DFT results

Task: estimate the rev-vdW-DF2 result for an ordered monolayer of the thiol C18H38S (R-SH → RS* + ½ H2, R = octadecyl) on (111) face of bare copper (3.64 molecules per nm², 1 per cell) (remark: not checked against measurements; without the metal adatoms that real thiolates bind).
Answer: reaction energy per molecule relative to the uncoated surface and gas-phase molecules (negative = favorable) -2.58 eV and SAM formation energy per area vs the unfunctionalized surface and gas-phase precursor (favorable when negative) -9.4 eV/nm²